Q: What does DFT-HSE06 give for Al2InN3 [No. 119]?
A: The computed band gap is 2.97 eV.

Task: estimate the DFT-HSE06 result for CoNiGeSi3 [R3m] (+0.8% uniaxial strain along [0001]).
Answer: computed band gap 0.00 eV

Task: estimate the LAK result for HfVF6 [Fm-3m].
Answer: computed band gap 1.94 eV

Q: What does HSEsol give for NiRh3Mg4 [No. 166]?
A: The computed band gap is 0.00 eV.

Task: estimate the RS-DDH result for Hg2MgCl6 [No. 12].
Answer: computed band gap 4.56 eV

Q: What does DFT (LDA) give for CdMgSi2P4 [No. 82] (+2.4% biaxial strain parallel to (001))?
A: The computed band gap is 1.10 eV.

Q: What does DFT (LDA) give for In2ZnTi2Zr [No. 139]?
A: The computed band gap is 0.00 eV.

Task: estimate the vdW-DF2 result for Ni2IrNb3 [No. 123] (lattice fixed to that of Nb3IrPt2).
Answer: computed band gap 0.00 eV